First-principles data

monoclinic AgFeP₂O₇ (space group P2₁/c) was studied in r2SCAN+U, where its hole mass 12° off the a-axis equals 15 m0, its hole effective mass along b equals 17 m0 and its hole mass 12° off the ab-plane normal equals 36 m0. Within r2SCAN+rVV10, Ca3SnSe4 (space group P4/mmm) is found to have a V/N of 26.2 Å³/atom. Within r²SCAN, hexagonal La₅AuSn₃ (space group P6₃/mcm) is found to have a 5d-projected local density of states at the Fermi level per eV per lanthanum atom of 0.87, a 4f-projected local density of states at the Fermi level per eV per lanthanum atom of 0.070, a 5d-projected local density of states at the Fermi level per eV per gold atom of 0.037, a 5s-projected local density of states at the Fermi level per eV per tin atom of 0.012 and a 5p-projected local density of states at the Fermi level per eV per tin atom of 0.16. Within r2SCAN+rVV10 shifted to the HSE06 gap, monoclinic Cs₂SrZn₂S₄ (space group C2/m) is found to have a RI at 589 nm (along c) of 2.12, a n (E ∥ b, λ = 589 nm) of 2.17 and a refractive index along a* (λ = 589 nm) of 2.18. Within r²SCAN, tetragonal Ca₅Mg₄Rh₄ (space group I4/m) is found to have an unscreened Drude plasma energy of 3.03 eV, a minimum principal-axis bare plasma energy ħω_p,min of 2.89 eV, a lowest plasmon energy of 6.43 eV, a plasmonic figure of merit −ε′/ε″ at 633 nm of 0.37, a fraction of incident sunlight absorbed by an opaque specimen of 38 % and a T_lum (film thickness 10 nm) of 29 %. monoclinic V₂W₃Mo (space group C2/m) was studied in r²SCAN, where its formation energy from the elements equals -0.08 eV/atom. Within r²SCAN, orthorhombic Ca₃Mg₄Ga₄ (space group Immm) is found to have an optical reflectivity R at 450 nm of 64 %, an optical reflectivity R at 550 nm of 65 %, an optical reflectivity R at 633 nm of 59 % and an optical reflectivity R at 650 nm of 57 %. Ba3AlS4Cl (space group Pnma) was studied in r2SCAN+rVV10, where its bulk modulus K equals 46 GPa. tetragonal Ba₂PdPt₄Sn₃ (space group P-4m2) was studied in r²SCAN, where its Im ε_inter at ħω = 3 eV equals 7.1 and its Im ε_inter at ħω = 5 eV equals 6.0. tetragonal CaYRh₂ (space group P4/mmm) was studied in r²SCAN, where its Im ε_inter at ħω = 0.5 eV equals 22, its Im ε_inter at ħω = 0.75 eV equals 26, its Im ε_inter at ħω = 1 eV equals 34, its Im ε_inter at ħω = 1.25 eV equals 23, its Im ε_inter at ħω = 1.5 eV equals 13 and its Im ε_inter at ħω = 2 eV equals 9.0. tetragonal La₂SnSi₂ (space group P4/mbm) was studied in r²SCAN, where its unscreened Drude plasma energy equals 3.16 eV, its minimum principal-axis bare plasma energy ħω_p,min equals 3.08 eV, its lowest plasmon energy equals 13.46 eV, its fraction of incident sunlight absorbed by an opaque specimen equals 42 %, its T_lum (film thickness 10 nm) equals 22 % and its width of the photon-energy range with hyperbolic dispersion equals 0.00 eV. monoclinic La₂NiRu (space group P2₁/m) was studied in r²SCAN, where its Im ε_inter at ħω = 3 eV equals 17 and its Im ε_inter at ħω = 5 eV equals 6.5. Within r²SCAN, cubic Y₂CuGa (space group Fm-3m) is found to have a real permittivity ε′ at 633 nm of 1.4 and an Im(ε) at 633 nm of 18. rhombohedral MnTiS₃ (space group R-3) was studied in r²SCAN, where its electron band mass equals 1.90 m0. Within r²SCAN, monoclinic HfZr₃N (space group Cm) is found to have a bulk modulus K of 127 GPa. LiLaSe2 (space group R-3m) was studied in r2SCAN+rVV10, where its number of 5d electrons per lanthanum atom in filled states equals 1.8, its number of 4f electrons per lanthanum atom in filled states equals 0.2, its DOS-weighted average of E − E_VBM over occupied La 4f states equals -0.96 eV, its number of 4p electrons per selenium atom in filled states equals 4.8 and its DOS-weighted average of E − E_VBM over occupied Se 4p states equals -1.51 eV.